DFT results

compound; symmetry; case; functional; remark; result
LaGa3Al4O12; Cm; -; MACE-MPA-0+D3(BJ) (machine-learned potential); doubtful: the cell and its end members may not have kept one structure; ΔH_mix relative to LaAlO3 (P21/m) and GaAlO3 (P21/m) 71.11 meV atom⁻¹
tetragonal HfRh2Zn; P4/mmm; neutral zinc on the rhodium site, 32-atom supercell; r2SCAN; -; "average outward displacement of the defect's nearest neighbors 0.011 Å; largest host-atom relaxation distance 0.064 Å"
ilmenite-type MgGeO3; -; (10-11)-oriented surface, 16.4 Å thick film; HSE06; -; "average distance from each atom to its closest neighbor 1.866 Å; distance between the top and bottom atomic planes of the slab 15.86 Å; minimum interatomic distance 1.725 Å"
monoclinic KTaO3; C2/c; (0 1 0)-oriented surface, 10.6 Å thick film; PBEsol; -; electron affinity (EA) 2.71 eV
rhombohedral ordered IrSbTe0.75S0.25; R3; -; r2SCAN; -; formation energy -0.48 eV/atom
monoclinic Y4Se3O2; C2/m; tellurium at the selenium position (6-fold site), 1 of 9 replaced; r2SCAN; -; N(E) within ~0.4 eV of E_F 0.323 states/eV per atom
Ca3InGa; -; (001) thin film, ~8 Å slab cut parallel to the {110} planes of the tetragonal parent structure; HSE06; -; calculated E_gap 0.00 eV
Mn2NiAl3; P4/mmm; (101) surface, 8.0 Å film; MGGAC; -; "N(E) within ~0.2 eV of E_F 0.499 states/eV per atom; spin polarization ratio near the Fermi energy -8.84 %; highest spin magnetic moment among all atomic sites 4.009 μB"
trigonal In6TeS2Se3; P3m1; -; rVV10; -; bulk modulus K 29 GPa
tetragonal ordered Hf0.5Ti1.5P; I4mm; neutral missing hafnium atom, supercell size: 30 atoms, reference: pure elements; SevenNet-l3i5 (machine-learned potential); -; E_form 3.20 eV
A15 Cr3Ge; -; magnesium at the germanium position, 1 of 8 replaced; r²SCAN+rVV10; -; N(E) within ~0.4 eV of E_F 0.695 states/eV per atom
tetragonal Rb2PtBr2I4; I4/mmm; selenium at the bromine position, 1 of 8 replaced; MN15; -; "cell spin magnetic moment 1 μB; highest spin magnetic moment among all atomic sites 0.529 μB"
tetragonal RhCo3Al4; P4/mmm; ruthenium at the rhodium position, 1 of 4 replaced; WC; -; N(E) within ~0.4 eV of E_F 0.415 states/eV per atom
cubic InN; F-43m; selenium at the indium position, 1 of 16 replaced; r2SCAN; -; "a 5.010 Å; average distance from the impurity site to the 4 nearest atoms 2.129 Å; volumetric strain based on volume per atom 0.601 %"
cubic Ac2VAlO6; Fm-3m; lead at the aluminum position, 1 of 4 replaced; r²SCAN+rVV10; doubtful: it includes the strain energy of another functional's geometry; substitution energy E_sub 9.67 eV
monoclinic In4Ga2AlP7; Cm; neutral aluminum on the phosphorus site (site 3 of 7), supercell size: 42 atoms, reference: pure elements; vdW-DF-cx; doubtful: it includes the strain energy of another functional's geometry; E_form 2.80 eV